First-principles data

LAK on r2SCAN geometries predicts that a Zn atom (bonded to 5 O; to 4 O without the defect; 3.91 Å from the defect) at an O vacancy (charge +2; the missing O was bonded to 2 Ga and 2 Zn; nearest metals Ga at 2.1 Å, Zn at 2.2 Å, Zn at 2.5 Å, Ga at 2.6 Å and Ga at 3.4 Å) in amorphous In-Ga-Zn oxide (In:Ga:Zn = 1:2:1) (remark: such values missed their lab check; a learned potential made the glass) has a quadrupole coupling C_Q of ⁶⁷Zn of -24.2 MHz.